Simulation summary

We ran LDA on orthorhombic EuCuCl4 (space group Fddd) and found that its attenuation length at a wavelength of 30.4 nm from time-dependent DFT is 42.2 nm, its attenuation length at a wavelength of 58.4 nm from time-dependent DFT is 13.5 nm, its reflectance at a wavelength of 30.4 nm from time-dependent density functional theory is 0.49 %, its reflectance at a wavelength of 58.4 nm from time-dependent density functional theory is 5.4 % and its absorption length ratio L_abs(30.4 nm)/L_abs(58.4 nm) is 3.1.
We ran r2SCAN+U on monoclinic Li3CoF5 (space group P21) and found that its maximum local magnetic moment is 2.64 Bohr magnetons, its saturation magnetic polarisation J_s is 0.00 T and its E(lowest non-FM order) − E(FM) is -1.1 meV per magnetic atom.
We ran r2SCAN+rVV10, from the optical spectrum on rhombohedral LiHfS2 (space group R-3m) and found that its plasma frequency of the Drude term is 4.61 eV.
We ran r²SCAN on cubic Pb2La2O7 (space group Fd-3m) and found that its total magnetic moment per atom is 0.00 μB per atom.
When trigonal Y3CS2 (space group P-3m1) is calculated with PBEsol, the mean atomic volume is 19.0 Å3/atom.
When tetragonal VReO6 (space group I4) is calculated with r²SCAN, the electronic part of the relative permittivity (ε_el) is 8.25, the wavenumber of the softest optical phonon is -209 cm⁻¹, the maximum zone-center phonon frequency with LO-TO splitting is 1051 cm⁻¹, the largest principal refractive index is 3.23 and the largest principal component of the Born dynamical charge on vanadium is 10.51 e.
We ran r²SCAN on cubic LaOsSi (space group P213) and found that its mean atomic volume is 22.2 Å3/atom.
We ran PBEsol, from the optical spectrum on tetragonal SrZnSb2 (space group P4/nmm) (wavelength: 555, thickness: 10) and found that its plasma frequency of the Drude term is 4.39 eV.
When KGeSiH (space group P3m1) is calculated with r²SCAN, the mean atomic volume is 20.6 Å3/atom.
We ran r²SCAN on cubic TbRu2Sb (space group Fm-3m) and found that its crystal density is 11.38 g/cc and its formation energy with respect to competing phases is 238 meV atom⁻¹.
When Y2Zr3O9 (space group P1) is calculated with HSE06, the total magnetic moment per atom is 0.00 μB per atom.
We ran HSE06 on tetragonal Lu2ZnO2I4 (space group P-4m2) and found that its calculated minimum direct band gap is 3.94 eV.
We ran r²SCAN on NaLi(NO3)2 (space group P21/c) (remark: without LO-TO splitting) and found that its highest optical phonon frequency at Γ is 1481 cm⁻¹.
When trigonal Mg2GaBi2 (space group P-3m1) is calculated with PBEsol, the formation enthalpy is -0.04 eV/atom.
When Cs2AgSbCl6 double perovskite (space group Fm-3m) (anion: Cl) is calculated with r2SCAN+rVV10, the hydrolysis reaction energy ΔE for HCl generation is 0.58 eV per H₂O.
In experiments on MnS (Fm-3m), the density is 4 g/cm³ and the cohesive energy is 182.6 kcal/mol (NaCl type). When alpha-MnS is calculated with r2SCAN+rVV10, the crystal density is 4.24 g/cc, the formation energy with respect to competing phases is 13 meV atom⁻¹ and the cohesive energy per atom is 4.36 eV/atom.
When orthorhombic Cs2K4Au3S2 (space group Immm) is calculated with a sum over the Fermi surface (r2SCAN on LDA's structure, without spin-orbit coupling), the average plasma frequency is 2.59 eV, the smallest unscreened plasma frequency for any polarisation direction is 0.22 eV, the largest principal value of the plasma frequency tensor is 3.32 eV, the root mean square Fermi velocity is 8.84 10⁵ m/s, the resistivity–mean free path product is 69.4 10⁻¹⁶ Ω m² and the product of bulk resistivity and mean free path along the most favourable axis is 44.8 10⁻¹⁶ Ω m².
We ran r²SCAN on monoclinic Zn2(SO4)S (space group C2/m) and found that its crystal density is 3.54 g/cc and its cohesive energy per atom is 3.89 eV/atom.
When hexagonal YRh3B2 (space group P6/mmm) is calculated with r2SCAN+rVV10, the formation enthalpy is -0.77 eV/atom.
When trigonal ZnGeTeO6 (space group P312) is calculated with PBE, the total magnetic moment per atom is 0.00 μB per atom.
We ran r2SCAN+rVV10 on orthorhombic K2BC3N3 (space group Fdd2) and found that its static ε_r is 5.5.
When monoclinic Ga2Se3 is calculated with r²SCAN, the total magnetic moment per atom is 0.00 μB per atom.
When triclinic Li2Dy3O(BO3)3 (space group P1) is calculated with r²SCAN, the crystal density is 5.55 g/cc and the formation energy with respect to competing phases is 67 meV atom⁻¹.
When rhombohedral Ge5Te4Se (space group R3m) is calculated with r2SCAN+D4, the minimum VB1–VB2 splitting over states near the VBM is 0.09 eV, the effective hole mass m_h* along the direction of smallest mass is 0.37 m_e, the hole effective mass in the heaviest direction is 1.14 m_e, the energy separation between the highest and second-highest valence bands at the VBM k-point is 0.27 eV and the n-type Fermi surface complexity factor N_v*K* is 9.2.
When tetragonal RuAl2 (space group I4/mmm) is calculated with r2SCAN+rVV10, the mean atomic volume is 13.7 Å3/atom.
When hexagonal La2AuPaO6 (space group P63/mmc) (temperature: 300) is calculated with Boltzmann equation in PET-MAD, on a structure that the potential relaxed and DFT didn't, the isotropic average of the lattice thermal conductivity κ_l at 300 K from MLP-based BTE calculations is 6.45 W m⁻¹ K⁻¹, the largest eigenvalue of the κ_l tensor at 300 K (MLIP + BTE) is 8.55 W m⁻¹ K⁻¹, the κ_L along the lowest-κ direction at 300 K (MLIP, BTE) is 5.41 W m⁻¹ K⁻¹, the ratio of κ_L along the most conductive direction to that along the least conductive at 300 K (Boltzmann transport, ML interatomic potential) is 1.58, the directionally averaged lattice thermal conductivity κ_L of the isotopically pure crystal at 300 K from the phonon BTE with an ML potential is 6.49 W m⁻¹ K⁻¹ and the mean frequency-normalised phonon linewidth at 300 K from MLIP-based Boltzmann transport is 2.6 %.
We ran a calculation of effective masses (r2SCAN on HSE06's structure, without spin-orbit coupling) on rhombohedral GaSiS (space group R-3m) and found that its effective hole mass m_h* along the direction of smallest mass is 0.32 m_e, its energy separation between the highest and second-highest valence bands at the VBM k-point is 0.00 eV, its minimum energy separation to the next conduction band for states near the CBM is 0.94 eV and its minimum VB1–VB2 splitting over states near the VBM is 0.00 eV.
We ran PBEsol on tetragonal BaAl2Si2 (space group I4/mmm) and found that its formation enthalpy is -0.34 eV/atom.
We ran the Bethe-Salpeter equation (on r2SCAN's bands) on orthorhombic KSnF3 (space group Pnma) and found that its S_1 exciton binding energy (BSE) is 1.055 eV, its splitting between the lowest singlet and the lowest bright exciton is 52 meV, its splitting between the lowest singlet and the first non-dark singlet is 52 meV, its total oscillator strength per unit volume of the lowest-energy bright exciton is 4.36 per nm³, its lowest bright exciton oscillator strength for optimally polarised light is 13.1 per nm³ and its singlet–triplet energy gap ΔE_ST is 961.8 meV.
We ran r²SCAN on KBN (space group P-6) and found that its total magnetic moment per atom is 0.00 μB per atom.
When simmonsite Na2LiAlF6 is calculated with DD-r2SCANH, the lowest direct band-to-band transition energy minus band gap in DD-r2SCANH is 0.00 eV.
We ran an optimally tuned hybrid (PBE-based) on monoclinic LiCdAsS3 (space group Cc) and found that its optimally tuned α_SR is 28.5 % and its WF spread Ω for the orbital used to tune the hybrid is 2.18 Å².